First-principles data

## Ga4AsP2Sb in I-4
HSE06 results
formation energy from the elements: -0.41 eV per atom